DFT results

With BLYP, we obtain for a neutral missing Mg atom (VMg) in Mg2CdZn2O5 (magnesium cadmium zinc oxide) (space group C2, No. 5) (30-atom cell, from the pure elements) (remark: doubtful: it includes the strain energy of another functional's geometry) a defect formation energy of 8.62 eV.

With DFT-HSE06, we obtain for the ordered Sn0.8Ge0.2Te (110) surface (space group I4, No. 79) (13.9 Å film) an ionization potential of 4.64 eV.

Calculations on a (11-20)-oriented surface of CaHfO3 (calcium hafnium oxide) (space group R-3, No. 148) (5.5 Å film) with HISS yield an ionization potential of 7.48 eV.

Calculations on a Cr-on-In substitution (CrIn) (site 1 of 2) in ε-InSe (space group P-6m2, No. 187) (25% Cr) with HSEsol (remark: doubtful: the moment doesn't fit the electron count, so bands are partly filled on this k-mesh) yield a calculated HOMO-LUMO energy gap ΔEHL of 0.000 eV, a net μ_spin per cell of 3.869 μB and a maximum atom-resolved spin moment of 3.640 μB.

Calculations on RuIrO4 (ruthenium iridium oxide) (space group I41md, No. 109) with DFT-HSE06 yield a mean density of states in a window of roughly ±0.4 eV centred on EF of 0.318 states/eV per atom.

With DFT-PBEsol, we obtain for a neutral missing Ir atom (VIr) in intermetallic Ir2CoAl3 (space group P4/mmm, No. 123) (24-atom cell, from the pure elements) a defect formation energy of 2.09 eV.

Calculations on NiCl2 (nickel chloride) (space group P21/c, No. 14) with r2SCAN+rVV10 yield a unit-cell edge length a of 5.302 Å, a unit-cell parameter b of 3.851 Å, a c of 5.947 Å, a ρ_calc of 3.592 g/cm³, a mean nearest-neighbour distance of 2.186 Å and an average distance between Cl and its 2 nearest neighbours of 2.188 Å. Measurements on NiCl2 (R-3m) find a density of 3.51 g/cm³ (298 K).

With HSE12, we obtain for a neutral Pt antisite on the S site (PtS) in a sheet of PtS2 (platinum sulfide) (36-atom cell) (remark: doubtful) a CBM depth below vacuum of 4.14 eV.

With HISS, we obtain for intermetallic TaMn4Al3 (space group P4/mmm, No. 123) a mean density of states in a window of roughly ±0.2 eV centred on EF of 0.296 states/eV per atom, a spin polarization near the Fermi level of -17.62 % and a maximum atom-resolved spin moment of 3.989 μB.

With DFT-HSE06, we obtain for a Zn-on-As substitution (ZnAs) (next to 6 Zr) in As2HfSb2Zr3 (space group P3m1, No. 156) (1 in 8) a mean density of states in a window of roughly ±0.4 eV centred on EF of 0.340 states/eV per atom.

With DFT-r2SCAN, we obtain for Ta6V2Pd (space group Immm) a ρ_calc of 14.34 g/cm³, a mean nearest-neighbour distance of 2.749 Å, a unit-cell edge length a of 3.294 Å, a unit-cell parameter b of 9.471 Å, a c of 9.603 Å and an average distance between Ta and its 8 nearest neighbours of 2.800 Å.

With DFT-PBEsol, we obtain for the intermetallic LaScPd2 (110) surface (space group P4/mmm, No. 123) (7.2 Å film) a calculated bandgap of 0.00 eV.

With DFT-PBEsol, we obtain for the HNaSb2Sr3 (010) surface (space group Immm, No. 71) (12.2 Å film) a CBM depth below vacuum of 2.42 eV.

Calculations on Br2I4NbRb2 (space group C2/m, No. 12) with DFT-r2SCAN yield a unit-cell edge length a of 10.42 Å, a unit-cell parameter b of 11.78 Å, a c of 7.767 Å, a ρ_calc of 4.372 g/cm³, a mean nearest-neighbour distance of 2.917 Å and a β (conventional cell) of 132.1 deg.

With BEEF-vdW, we obtain for the intermetallic V5GaAl2 (100) surface (space group I4/mmm, No. 139) (9.1 Å film) (remark: doubtful: it includes the strain energy of another functional's geometry) a surface energy per unit area of 2.04 J m⁻².

Calculations on Cu2ZnSnS4 (copper zinc tin sulfide) (space group I-4, No. 82) with evGW0@r2SCAN yield a calculated widest gap in the density of states around EF of 0.608 eV and a calculated HOMO-LUMO energy gap ΔEHL of 0.608 eV.

With DFT-r2SCAN, we obtain for Ir3RuO8 (space group R-3) a ΔE_mix vs. Pa-3 RuO2 and Pa-3 IrO2 of -5.126 meV/atom.

Calculations on an In-on-Pt substitution (InPt) in intermetallic Pt2Al3 (space group P-3m1, No. 164) (5.56% In) with DFT-HSE06 yield a mean density of states in a window of roughly ±0.4 eV centred on EF of 0.127 states/eV per atom.

With DFT (LDA), we obtain for a Sb-on-Te substitution (SbTe) (site 1 of 4) in SeTeZr (space group Cm, No. 8) (1 in 12) a mean density of states in a window of roughly ±0.4 eV centred on EF of 0.273 states/eV per atom.

With DFT (LDA), we obtain for a slab model of the (001) surface of intermetallic Mn2Zn5 (about 10 Å thick ({11-23} on the underlying hexagonal axes), with Cr for the outermost Mn) a net magnetization of 0.92 μB per atom.

Calculations on the CGe3Si2 (11-20) surface (space group P3m1, No. 156) (3.7 Å film) with GAM (remark: doubtful: it includes the strain energy of another functional's geometry) yield a surface energy per unit area of 0.18 J m⁻².

Calculations on the ordered In0.5Ga0.5N (010) surface (space group Pmc21, No. 26) (11.6 Å film) with DFT-r2SCAN yield a CBM depth below vacuum of 4.16 eV.

Calculations on InSnVBr6 (indium tin vanadium bromide) (space group P312, No. 149) with DFT-r2SCAN yield a unit-cell edge length a of 7.112 Å and a c of 6.950 Å.

With DFT-r2SCAN, we obtain for the intermetallic Ti3WRu4 (11-20) surface (space group R-3m, No. 166) (8.6 Å film) a vacuum work function of 4.60 eV.

Calculations on the intermetallic VMo4 (100) surface (space group C2/m, No. 12) (18.9 Å film) with DFT-r2SCAN yield a mean density of states in a window of roughly ±0.2 eV centred on EF of 0.637 states/eV per atom.

With rVV10, we obtain for a two-dimensional structure of Se2Te (space group C2, No. 5) (3 layers) (remark: doubtful) an electron effective mass of 0.37 m_0.

With DFT-r2SCAN, we obtain for a neutral Te antisite on the Cd site (TeCd) (site 3 of 3) in Cd5Se5TeZn (space group P3, No. 143) (36-atom cell) a mean radial displacement of the defect's first coordination shell (positive outward) of 0.200 Å and a maximum displacement of a host atom from its unrelaxed position of 0.248 Å.

Calculations on a neutral La vacancy in La2GaSb4 (space group P-4m2) (28-atom cell, from the pure elements) with DFT-PBEsol yield a defect formation energy of 3.61 eV.

Calculations on a Cd-on-Mg substitution (CdMg) (4-fold site) in β′-Mg9Si5 (1 in 18) with PET-MAD-S 1.6 (machine-learned potential) yield a substitutional energy of 0.50 eV.

With DFT-r2SCAN, we obtain for YScO3 (yttrium scandium oxide) (space group Pnma, No. 62) a unit-cell edge length a of 5.713 Å, a unit-cell parameter b of 7.911 Å and a c of 5.421 Å.

With vdW-DF3-opt2, we obtain for a neutral Ga interstitial in InGa2As3 (space group P1) (36-atom cell, from the pure elements) (remark: doubtful: it includes the strain energy of another functional's geometry) a defect formation energy of 2.18 eV.

Calculations on Ge2SSe3Sn2 (space group Cm, No. 8) with DFT-HSE06 yield a volume per atom of 24.8 Å^3/atom.